First-principles data

BaAl2HfO6 in P4/mmm, No. 123 by DFT-LDA → average electron effective mass 0.52 m0
SnSi2O6 in C222, No. 21 by rSCAN → atomic volume 16.1 Å³/atom
MgCoF4 in Cmmm by hybrid DFT (HSE06) → maximum site-projected spin moment 2.784 μ_B
NbRuCo2 in P4/mmm by LDA (VWN) → density of states within about 0.2 eV of the Fermi energy 1.095 states/eV per atom, avg. Fermi velocity v_F 3.194 10⁵ m/s
RuCoNiSi6 in Imm2 by DFT (PBEsol) → density of states within about 0.2 eV of the Fermi energy 0.346 states/eV per atom
Sc2GaN3 in C2/m, No. 12, [100] axis strained uniaxially by -3% by DFT (PBE) → orientationally averaged effective hole mass (harmonic average) 0.530 m0, E_strain 11.53 meV per atom, uniaxial tensile stress (negative in compression) -11.23 GPa
ordered PbSe0.25Te0.75 in P4/mmm, No. 123 by DFT (PBEsol) → formation enthalpy -0.39 eV atom⁻¹
FeTe2 in P-3m1, No. 164 by LAK (remark: not the ground state) → density of states within about 0.2 eV of the Fermi energy 0.803 states/eV per atom, avg. Fermi velocity v_F 3.865 10⁵ m/s, near-E_F spin polarization -28.55 %, maximum site-projected spin moment 2.467 μ_B